## ZrTa5C6 in C2/m
r2SCAN meta-GGA results
avg. imaginary dielectric constant from band-to-band transitions (800–2500 nm): 14.5
mean absorption cross section per unit volume of a small sphere in water at wavelengths from 700 to 1350 nm: 4.7 μm² per μm³
mean absorption cross section per unit volume of a small sphere in water at wavelengths from 400 to 700 nm: 27.4 μm² per μm³

## Ti2NbGe2 in P4/mbm
r2SCAN meta-GGA results
avg. imaginary dielectric constant from band-to-band transitions (800–2500 nm): 33.8
mean absorption cross section per unit volume of a small sphere in water at wavelengths from 700 to 1350 nm: 5.25 μm² per μm³
mean absorption cross section per unit volume of a small sphere in water at wavelengths from 400 to 700 nm: 13.5 μm² per μm³

## Hf3N in R-3c
r2SCAN meta-GGA results
avg. imaginary dielectric constant from band-to-band transitions (800–2500 nm): 24.0
mean absorption cross section per unit volume of a small sphere in water at wavelengths from 700 to 1350 nm: 4.9 μm² per μm³
mean absorption cross section per unit volume of a small sphere in water at wavelengths from 400 to 700 nm: 15.1 μm² per μm³

## Hf2CuGa3 in Cm
r2SCAN meta-GGA results
avg. imaginary dielectric constant from band-to-band transitions (800–2500 nm): 31.3
mean absorption cross section per unit volume of a small sphere in water at wavelengths from 700 to 1350 nm: 5.7 μm² per μm³
mean absorption cross section per unit volume of a small sphere in water at wavelengths from 400 to 700 nm: 11.9 μm² per μm³